Calculated properties

Compound, System, Method, Remark, Vertical level above valence band of amorphous ZrO2 (charge +1 to 0) [eV], Relaxation energy after the vertical transition (charge +1 to 0) [eV], Vertical level above valence band of amorphous ZrO2 (charge 0 to +1) [eV], Relaxation energy after the vertical transition (charge 0 to +1) [eV], Mass-weighted displacement ΔQ between the charge states (+1/0) [amu^½ Å]
interstitial O near the interface of amorphous ZrO2 on amorphous Al2O3, "5.3 Å into the amorphous ZrO2 from interface 1, bonded to 1 O + 2 Zr at charge +2, bonded to 3 Zr at charge -2", hybrid DFT (HSE06), one site in one model; this method missed its lab check; includes rebonding, 3.29, 1.72, 0.08, 1.49, 8.0